{"compound": "ZrO2", "space_group": "P4_2/nmc", "system": "Ir at the Zr position", "method": "r2SCAN with HSE06 band edges", "remark": "spin-orbit coupling matters here, and is left out; less sure for a partly filled d or f shell; the host's gap may be too narrow", "transition level above valence band (+5/+2) [eV]": 1.21, "transition level below conduction band (+5/+2) [eV]": 4.50, "transition level above valence band (+2/+1) [eV]": 1.83, "transition level below conduction band (+2/+1) [eV]": 3.88, "transition level above valence band (+1/0) [eV]": 2.27, "transition level below conduction band (+1/0) [eV]": 3.44}
{"compound": "monoclinic HfO2", "system": "Sc at the Hf position", "method": "DD-RSH-CAM", "remark": "less sure for a partly filled d or f shell; this method missed its lab check", "transition level above valence band (+3/+2) [eV]": 0.54, "transition level below conduction band (+3/+2) [eV]": 6.24, "transition level above valence band (+2/+1) [eV]": 0.95, "transition level below conduction band (+2/+1) [eV]": 5.83, "transition level above valence band (+1/-1) [eV]": 1.64, "transition level below conduction band (+1/-1) [eV]": 5.15}
{"compound": "O2-for-Se substitution in a free-standing octahedral (1T) SnSe2 monolayer", "method": "r2SCAN+rVV10", "remark": "the same atoms are lower as another defect; one charge is never the lowest in HSE06 (negative U); such values missed their lab check", "transition level above valence band (+2/+1) [eV]": -0.07, "transition level below conduction band (+2/+1) [eV]": 1.17, "transition level relative to the vacuum level (+2/+1) [eV]": -6.41}
{"compound": "Sc_W in free-standing monolayer 2H-WS2", "method": "rev-vdW-DF2", "remark": "such values missed their lab check", "transition level above valence band (+1/0) [eV]": -0.16, "transition level below conduction band (+1/0) [eV]": 2.03, "transition level relative to the vacuum level (+1/0) [eV]": -6.09, "transition level above valence band (0/-1) [eV]": 0.69, "transition level below conduction band (0/-1) [eV]": 1.17, "transition level relative to the vacuum level (0/-1) [eV]": -5.24}
{"compound": "3C-SiC", "space_group": "F-43m", "system": "Sr on C's site", "method": "DD-RSH-CAM", "remark": "not converged with the cell's size; a charge may not be stable", "transition level above valence band (+3/+2) [eV]": 1.05, "transition level below conduction band (+3/+2) [eV]": 1.39}
{"compound": "2H-WSe2", "space_group": "P6_3/mmc", "system": "As at an interstitial site", "method": "r2SCAN+rVV10 with HSE06 band edges", "remark": "a charge may not be stable; a lower state may be missing", "transition level above valence band (+2/0) [eV]": 0.23, "transition level below conduction band (+2/0) [eV]": 1.27}
{"compound": "beta-Si3N4", "system": "Cr at the Si position, total magnetization (μB): 1 for q = +1, 2 for q = 0", "method": "DD-r2SCAN", "transition level above valence band (+1/0) [eV]": 0.71, "transition level below conduction band (+1/0) [eV]": 6.24}